crystal & symmetry & method & result \\
\hline
UCuCsTe$_3$ & Cmcm & r2SCAN+rVV10 & sizes of spin moments (with spin-orbit coupling, U) 2.03 μB \\
MgPb$_3$Br$_8$ & R$\bar{3}$m & r2SCAN with spin–orbit coupling & valence spin splitting 0.00 meV; valence spin splitting coefficient α 0.00 eV Å; conduction spin splitting 0.00 meV; conduction spin splitting coefficient α 0.00 eV Å \\